Crystal	System	Theory	Remark	Result
reaction Mo(CH2CHCH2)Cp(CO)2* → Mo(CH2CHCH2)(CO)2* + (Cp)* on Mo(110) precovered with 4.6 NH per nm²	A = 1.75 nm²	r2SCAN+rVV10//rev-vdW-DF2	the same calculation in rev-vdW-DF2 missed its lab check on clean surfaces' barriers; a lower path may have been missed; only an estimate, as no saddle converged; DFT didn't follow the whole path	activation barrier from the adsorbed reactant 2.30 eV; energy of the transition state relative to the gas-phase reactant -2.96 eV
elementary step CH₃N(CH)NH₂* + * → CH₃NCH* + NH₂* on Rh(111)	-	r2SCAN+rVV10//rev-vdW-DF2	the same calculation in rev-vdW-DF2 missed its lab check; the slab's lower magnetic state isn't used	activation barrier from the adsorbed reactant 0.31 eV
SiCl₂F(ads) → SiClF(ads) + Cl(ads) on hexagonal MoSi₂(10-11) (Si termination)	-	optB88-vdW//rev-vdW-DF2	the same calculation in rev-vdW-DF2 missed its lab check; the saddle has no imaginary mode on a rigid slab	activation barrier from the adsorbed reactant 0.10 eV
step *Ir(acac)3 → *Ir(CH₃C(O)CC(CH₃)O)(acac)2 + *H on the (211) facet of iridium	acac: acetylacetonate	optB88-vdW//rev-vdW-DF2	the same calculation in rev-vdW-DF2 missed its lab check	activation barrier from the adsorbed reactant 0.77 eV; energy of the transition state relative to the gas-phase reactant -2.55 eV